First-principles data

We ran PBEsol on Sn2GeSi2 (R3m) (+1% biaxial strain in the (0001) plane) and found that its volume is 26.5 Å³/atom.